At the DD-PBE0 on HSE06 geometries level, Si on In's site next to interstitial O in bixbyite In2O3 (space group Ia-3) (charge +2, spin 1/2, on the In site with 6 O at a mean 2.19 Å, about C1 symmetry, nucleus: In with 6 O at 2.11 to 2.21 Å, 4.47 Å from the atom with the most spin) (remark: the isotropic part lacks core polarization) shows a ¹¹⁵In isotropic hyperfine constant of -18.8 MHz and a ¹¹⁵In anisotropic HF coupling A_aniso (A∥ = A_iso + 2A_aniso) of 1.58 MHz.
At the PBEsol on HSE06 geometries level, Zn on Ga's site in InGaZnO4 (space group P2/m) (Ga and Zn ordered in rows, charge 0, spin 1/2, about Cs symmetry, nucleus: In with 6 O at 2.15 to 2.25 Å, 3.15 Å from the atom with the most spin) (remark: the isotropic part lacks core polarization) shows a ¹¹⁵In isotropic hyperfine constant of -21.7 MHz and a ¹¹⁵In anisotropic HF coupling A_aniso (A∥ = A_iso + 2A_aniso) of -0.30 MHz.